Computed values

Q: What does ωB97M-V//ωB97X-D3(BJ) give for the gas-phase ion-pair formation e⁻ + Rh(allyl)(CO)2 → Rh(allyl)(CO)⁻ + CO⁺ + e⁻ (remark: not checked against measurements)?
A: The Eth (thermochemical, 0 K) is 15.21 eV.